{"formula": "hydroxylated monoclinic HfO2(-111), with 2.3 terminal OH and 2.3 bridging OH per nm²", "case": "C atom (bonded to 3 H and C; one of 4 alike) of intact adsorbed Si(OEt)4, coverage 0.76 per nm²", "xc": "r2SCAN on r2SCAN+rVV10 geometries", "ground-state q_Bader(C) [e]": 0.08, "C Bader charge (core-hole state, incl. hole charge) [e]": -1.11, "adsorbate's uptake of Bader electrons in response to core ionisation (overstates the charge transfer)": 0.10, "difference between the highest and lowest initial-state C 1s shifts of like atoms [eV]": 0.19}
{"formula": "the aqueous conversion of [MoO(HO2)(O2)2(H2O)]⁻ (roughly pentagonal bipyramidal, singlet, ligand bound by 5 O, protonated at O) to [MoO(H2O2)(O2)2(OH)]⁻ (pentagonal bipyramidal, singlet, ligand bound by 4 O and 1 OH, protonated at O and coordinated O)", "case": "balanced by liquid water; ligand, in any protonation state: peroxide", "xc": "PBE0-D3(BJ)/SMD//B3LYP-D4 with no outer waters", "remark": "not checked against measurements", "standard Gibbs energy change (ΔG°, 25 °C) [kJ/mol]": 4.8}
{"formula": "Ir", "sg": "Fm-3m", "case": "free-standing 3.08 nm thick (100) film, 16 atomic layers, 300 K, current along [001]", "xc": "RPBE on rescaled r2SCAN geometries", "remark": "not checked against measurements", "Sharvin conductance per unit width with EF shifted by -0.2 eV [G₀/nm]": 65.9, "Sharvin conductance per unit width with EF shifted by -0.1 eV [G₀/nm]": 67.0, "Sharvin conductance per unit width with EF shifted by +0.1 eV [G₀/nm]": 69.8, "Sharvin conductance per unit width with EF shifted by +0.2 eV [G₀/nm]": 68.8}
{"formula": "AlN", "case": "migration of the Cr interstitial, path: the lowest for long-range travel within one plane, charge 0", "xc": "r2SCAN", "remark": "a change of spin could lower the barrier; the supercell may bias an open shell's anisotropy; it may have changed its form; not checked against measurements", "activation energy for migration under -2% biaxial strain in the (001) plane [eV]": 0.873}
{"formula": "pristine W(110)", "case": "reaction HfCp2Me2 → C12H15Hf* + H* (by C-H scission; HfCp2Me2 = bis(cyclopentadienyl)dimethylhafnium), A = 1.13 nm², P = 10 Pa", "xc": "transition-state theory on r2SCAN+rVV10", "remark": "this method missed its lab check on sticking probabilities; a higher saddle may lie on the way; a lower path may exist; other bonds change too; the adsorbed molecule has a nearly broken bond; with estimated vibrations", "log10 of net reaction events per site per second at 150 °C, disregarding competing reactions": -18.3, "log10 of net reaction events per site per second at 250 °C, disregarding competing reactions": -12.2, "log10 of net reaction events per site per second at 350 °C, disregarding competing reactions": -8.1, "log10 of net reaction events per site per second at 450 °C, disregarding competing reactions": -5.1}
{"formula": "2×1 reconstruction of the Si₀.₅Ge₀.₅ (100) surface terminated with one hydrogen per dimerized atom", "case": "reaction Si-H* + PCl3 → Si-Cl* + PHCl2, 1.22 nm² supercell", "xc": "r2SCAN+rVV10", "remark": "not checked against measurements; one random arrangement of the alloy", "E(adsorbed products) − E(separated reactants) [eV]": -0.90, "overall reaction energy, separated reactants to separated products [eV]": -0.59, "E_des of the gaseous product [eV]": 0.30}
{"formula": "the gas-phase dissociation AlBr3(py)⁻ → AlBr2(py) + Br⁻", "case": "py: pyridine", "xc": "ωB97M-V//ωB97X-D3(BJ)", "remark": "not checked against measurements", "ΔE_diss(0 K) [eV]": 2.84}
{"formula": "Ni2In3", "sg": "P-3m1", "xc": "TASK", "remark": "not checked against measurements", "product of bulk resistivity and electron mean free path for current along a, with constant mean free path [×10⁻¹⁶ Ω m²]": 13.1, "resistivity–mean free path product for transport along c, constant-λ approximation [×10⁻¹⁶ Ω m²]": 20.1, "direction-averaged ρ₀λ product (constant mean free path approximation) [×10⁻¹⁶ Ω m²]": 14.8}
{"formula": "cluster of 3 Al atoms on Mo(110)", "case": "most stable three-dimensional or standing geometry", "xc": "r2SCAN+rVV10", "shortest Al-Al bond length in the cluster [Å]": 2.53, "d_min(Mo_surf) [Å]": 2.56, "sum of the Hirshfeld spin moments of the cluster atoms [Bohr magnetons]": 0.0, "cluster–support adhesion energy, E_adh (gas-phase cluster fixed in the adsorbed geometry as reference, positive for binding) [eV]": 7.36}
{"formula": "orthorhombic BaPb", "sg": "Cmcm", "case": "crystal structure from r2SCAN, cell edges c, a, b in order of increasing length", "xc": "r2SCAN + Boltzmann transport with a constant relaxation time", "remark": "this method missed its lab check on Hall coefficients for a constant mean free path; a component's sign depends on the scattering that is assumed; so anisotropic that a polycrystal's value can lie far from the mean", "ordinary Hall coefficient R0 at 295 K in a weak field parallel to a (negative for electron-like carriers) [×10⁻¹⁰ m³/C]": -34.7, "295 K ordinary Hall coeff. (low field, B along b, − for electrons, + for holes) [×10⁻¹⁰ m³/C]": 5.94, "weak-field ordinary Hall constant at 295 K for a c-axis field (positive if hole-like) [×10⁻¹⁰ m³/C]": -25.6, "direction-averaged ordinary low-field Hall coefficient RH at 295 K (negative for electrons) [×10⁻¹⁰ m³/C]": -18.1}
{"formula": "orthorhombic Ni₂Si", "sg": "Pnma", "case": "(101) face, outer planes as cut: Si/Ni/Ni/Ni at depths of 0.0/0.2/0.3/0.7 Å, axes: 5.0 × 3.7 × 7.0 Å", "xc": "r2SCAN+rVV10//rev-vdW-DF2", "remark": "not checked against measurements", "γ_surf (at mid-range chemical potentials) [J/m²]": 2.37}
{"formula": "bare Cu(111)", "case": "Ge atom (bonded to 3 Cu of the surface) of reacted GeCl2 (split into Ge (on Cu) and 2 × Cl (on Cu)), coverage 1.14 per nm²", "xc": "PBEsol ΔSCF on r2SCAN+rVV10 geometries", "remark": "its lab check passed, but had no case like this; a 3p hole stands in for the 3d one; other products may be lower", "BE(Ge 3d5/2) relative to the Fermi edge with single-line experimental calibration [eV]": 28.54}